Au2 In1 Sn2 (P2₁/m, No. 11); r2SCAN meta-GGA; ħω_p (intraband, unscreened) 6.03 eV; lowest bare plasma energy over all polarisations 5.24 eV; lowest bulk plasmon energy 11.73 eV; plasmonic figure of merit −ε′/ε″ at 633 nm 0.94; solar absorptance at zero transmittance 20 %; luminous transmittance of a 10 nm thick film 15 %
Co2 Pt2 Rh5 (C2/m, No. 12); r2SCAN + SOC; magnetocrystalline anisotropy coefficient 2.30 MJ/m³; magnetic anisotropy energy (MAE) 0.88 meV per magnetic atom; anisotropy field 7.9 T; κ (magnetic hardness) 2.32; theoretical maximum energy product 106 kJ/m³; spin magnetization μ₀M 0.73 T
Au2 Cu2 Mg1 (C2/m, No. 12); r2SCAN meta-GGA; ε2^inter(3 eV) 8.2; ε2^inter(5 eV) 4.3
Pd6Au5Zn (Cmmm); r2SCAN meta-GGA; volume-normalized absorption cross section of a small nanosphere in water (400–700 nm) 21 μm²/μm³; volume-normalized absorption cross section of a small nanosphere in water (700–1350 nm) 4.7 μm²/μm³
Bi2 La1 Pd9 (P4/mmm, No. 123); r2SCAN meta-GGA; ΔEf -0.4 eV atom⁻¹
Ac2 Hf1 Rb2 Se6 (C2/m, No. 12); r2SCAN+rVV10; ΔE_hull 65 meV/atom; E_coh 4.82 eV atom⁻¹; volumetric mass density 5.45 g/cm3; DFT+SOC formation energy -1.884 eV atom⁻¹
Au2 Cu1 Pt1 (P4mm, No. 99); r2SCAN meta-GGA; number of electrons in occupied 5d states per Pt atom 9.2; normalized first moment of the occupied Pt 5d projected density of states about EF -2.77 eV; number of electrons in occupied 3d states per Cu atom 9.7; normalized first moment of the occupied Cu 3d projected density of states about EF -2.41 eV; number of electrons in occupied 5d states per Au atom 9.7; normalized first moment of the occupied Au 5d projected density of states about EF -4.35 eV
Al1 Ir4 Ti3 (Pmma, No. 51); r2SCAN meta-GGA; volume-normalized absorption cross section of a small nanosphere in water (400–700 nm) 8.9 μm²/μm³; volume-normalized absorption cross section of a small nanosphere in water (700–1350 nm) 4.6 μm²/μm³
Ba3Rh2Ga9 (Immm); r2SCAN meta-GGA; 450 nm reflectance 49 %; 550 nm reflectance 52 %; 633 nm reflectance 54 %; 650 nm reflectance 55 %
Ag8 In1 Zn2 (C2/m, No. 12); r2SCAN meta-GGA; avg. Bader vol. (Ag) 17.8 Å³; avg. Bader vol. (Zn) 13.7 Å³; avg. Bader vol. (In) 18.1 Å³
Al2 Cs2 S10 Si3 (Fdd2, No. 43); r2SCAN+rVV10; mean net atomic charge of Cs from Bader analysis 0.85 e; mean net atomic charge of Al from Bader analysis 2.34 e; mean net atomic charge of Si from Bader analysis 2.70 e; mean net atomic charge of S from Bader analysis -1.45 e
Li3 O8 Pd1 Sc3 (R3̄m, No. 166); r2SCAN meta-GGA; electron effective mass in the ab plane 0.86 m_0; effective mass of electrons along the crystallographic c axis 1.4 m_0
YMnSiN (P4/nmm); r2SCAN meta-GGA; yttrium electric field gradient (Vzz) -7.84 ×10²¹ V/m²; EFG asymmetry parameter η at the Y site 0.03; manganese electric field gradient (Vzz) -2.31 ×10²¹ V/m²; EFG asymmetry parameter η at the Mn site 0.44; size of the Mn NMR quadrupolar coupling CQ 18.4 MHz; highest ν_NQR(Mn) 5.34 MHz
Ag2 Ga1 Mg2 (C2/m, No. 12); r2SCAN meta-GGA; ħω_p (intraband, unscreened) 5.89 eV; lowest bare plasma energy over all polarisations 5.21 eV; lowest bulk plasmon energy 10.74 eV; plasmonic figure of merit −ε′/ε″ at 633 nm 0.63; solar absorptance at zero transmittance 25 %; luminous transmittance of a 10 nm thick film 18 %
L12 YbTl₃; r2SCAN meta-GGA; C11 54.8 GPa; C12 33.4 GPa; C44 20.7 GPa
Ga1 Nb1 Ni4 (C2/m, No. 12); r2SCAN meta-GGA; volume-normalized absorption cross section of a small nanosphere in water (400–700 nm) 9.6 μm²/μm³; volume-normalized absorption cross section of a small nanosphere in water (700–1350 nm) 5.0 μm²/μm³
Bi3 Ca2 (Immm, No. 71); r2SCAN+rVV10; C44 6.0 GPa; C55 26.2 GPa; C66 18.1 GPa
NiAlIO6 (P42nm); r2SCAN meta-GGA; ΔEf -1.3 eV atom⁻¹
C13H13NOS (P21); r2SCAN+rVV10; number of electrons in occupied 2p states per N atom 3.3; normalized first moment of the occupied N 2p projected density of states about the VBM -6.48 eV; number of electrons in occupied 3p states per S atom 4.0; normalized first moment of the occupied S 3p projected density of states about the VBM -3.27 eV
Br6 Cs3 Sb1 (P4₂/m, No. 84); r2SCAN+rVV10; n-type DOS effective mass 0.82 m_0; NC (300 K) 1.9e+19 per cm³; energy separation to the next conduction band 0.12 eV; effective mass (holes) 3.8 m_0; mh* (DOS) 6.1 m_0; effective valence band density of states (300 K) 3.8e+20 per cm³
Nb1 Ni1 Rb1 S3 (P2₁/m, No. 11); r2SCAN meta-GGA; ΔEf -1.2 eV atom⁻¹
C3 N2 Nb8 (C2/m, No. 12); r2SCAN meta-GGA; Nb 4d partial density of states at the Fermi level per eV per Nb atom 0.47; C 2p partial density of states at the Fermi level per eV per C atom 0.076; N 2p partial density of states at the Fermi level per eV per N atom 0.089
Ca1 Mn2 O4 (Pnma, No. 62); r2SCAN+U; mean net atomic charge of Ca from Bader analysis 1.57 e; mean net atomic charge of Mn from Bader analysis 1.80 e; mean net atomic charge of O from Bader analysis -1.29 e
Ga1 Hf1 Mg1 (P6₃/mmc, No. 194); r2SCAN meta-GGA; avg. Bader vol. (Mg) 5.8 Å³; avg. Bader vol. (Hf) 20.2 Å³; avg. Bader vol. (Ga) 29.5 Å³
Po1 S8 Sn3 (R3̄m, No. 166); r2SCAN+rVV10; closest Sn–S contact distance 2.58 Å; closest Po–S contact distance 2.71 Å
Ag1 Cr1 F6 Ni1 (P3̄1c, No. 163); r2SCAN+U; effective hole mass parallel to the ab plane 14 m_0; c-axis hole effective mass 6.3 m_0
Fe1 Pt4 Zn3 (Pmma, No. 51); r2SCAN meta-GGA; mean net atomic charge of Fe from Bader analysis 0.90 e; mean net atomic charge of Pt from Bader analysis -0.72 e; mean net atomic charge of Zn from Bader analysis 0.65 e
NiPd2Se6 (C2/m); r2SCAN+rVV10; avg. Bader vol. (Ni) 10.4 Å³; avg. Bader vol. (Pd) 15.2 Å³; avg. Bader vol. (Se) 24.6 Å³
As2 Fe1 Nb6 (P6̄2m, No. 189); r2SCAN meta-GGA; Nb 4d partial density of states at the Fermi level per eV per Nb atom 0.77; Fe 3d partial density of states at the Fermi level per eV per Fe atom 0.80; As 4s partial density of states at the Fermi level per eV per As atom 0.019; As 4p partial density of states at the Fermi level per eV per As atom 0.13
As1 Au1 Si1 (C2, No. 5); r2SCAN meta-GGA; ΔE_hull 46 meV/atom; E_coh 3.78 eV atom⁻¹; volumetric mass density 8.02 g/cm3; DFT+SOC formation energy -0.146 eV atom⁻¹
Bi1 In1 Ti1 (Ima2, No. 46); r2SCAN meta-GGA; intraband plasma frequency 3.06 eV; root mean square (RMS) electron velocity on the Fermi surface 3.65 ×10⁵ m/s; bulk resistivity × electron mean free path 20.5 ×10⁻¹⁶ Ω m²; ωp,min 2.55 eV; ħω_p (max) 3.47 eV; product of bulk resistivity and mean free path (ρ0λ) along the optimal axis 16.3 ×10⁻¹⁶ Ω m²
ordered MgI₁.₅Br₀.₅ (C2/m, No. 12); r2SCAN+rVV10 shifted to the HSE06 gap; refractive index at 589 nm normal to the bc plane 2.02; refractive index nc at 589 nm 2.06; RI at 589 nm (along b) 2.06